DFT results

r²SCAN predicts that PtHfO4 (Cmmm) has a volume per atom of 11.8 Å³/atom.
r2SCAN+D4 gives PNCl₂ (Ibca, orthorhombic) a calculated density of 2.12 g/cm3. Experiment gives PNCl2 (Pnma) a density of 1.98 g/cm³ (cyclic trimer).
r²SCAN gives orthorhombic PtSi (Pnma, orthorhombic) a solar absorptance of a flat surface of 52 %, a −ε′/ε″ (633 nm) of 0.00, a reflectivity at 633 nm of 40 %, a T_vis (daylight, 10 nm thick film) of 32 %, a polarised reflectance contrast ΔR at 633 nm of 5 points and a plasma frequency anisotropy ωp,mid/ωp,max along the principal axes of 0.99.
r²SCAN predicts that CsNb3S6 (P1) has an E_f of -1.38 eV/atom.
HSE06 predicts that NaAlO₂ (Pbca, orthorhombic) has a calculated band gap of 5.71 eV.
HSE06 gives NaCaSb (Pnma, orthorhombic) a calculated Eg (direct) of 1.84 eV.
PBEsol, at 300 K with vibrations gives ThVB₄ (Cmmm, orthorhombic) a mean atomic volume at room temperature from the PBEsol functional with lattice vibrations of 10.80 Å³/atom.
r²SCAN gives AgNbMoO₆ (Cm, monoclinic) a calculated Kane energy at the minimum direct band gap of 0.05 eV.
r²SCAN predicts that KNbSiO5 (Imm2) has an E_f of -2.85 eV/atom.
linear response in PBEsol gives YMgTl₂ (Fm3̄m, cubic) a λe-ph of 0.89.
r²SCAN predicts that CsCu4S3 (P4/mmm) has a magnetization M of 0.00 μ_B/atom.
r²SCAN predicts that Cu2WSe4 (I-42m) has an effective hole mass mh* along the direction of largest mass of 16.23 m0, an energy separation to the next band at the valence band maximum of 0.06 eV, a minimum energy separation to the next conduction band for states near the CBM of 0.00 eV, a minimum VB1–VB2 splitting over states near the VBM of 0.00 eV, a splitting between the spin-up and spin-down conduction band minima of 0.00 eV and a magnitude of the exchange splitting of the valence band edge of 0.00 eV.